Simulation summary

[r²SCAN] substitutional Al (Ni site) at the (101) twin boundary of NiSi in the MnP structure, 0.99 at/nm² of solute (remark: a lower structure may exist): min. Al-Ni interatomic distance, d_min = 2.39 Å, min. Al-Si interatomic distance, d_min = 2.52 Å, Bader charge of the Al solute = 1.92 e, GB expansion along the plane normal, referenced to the clean GB = 0.05 Å
[r²SCAN] Σ3 (111)[1-10] symmetric tilt grain boundary of CsCl-structured NiAl with substitutional Al on Ni sites, 3.52 at/nm² of solute: min. Al-Ni interatomic distance, d_min = 2.27 Å, shortest Al-Al contact = 2.61 Å, GB expansion along the plane normal, referenced to the clean GB = 0.20 Å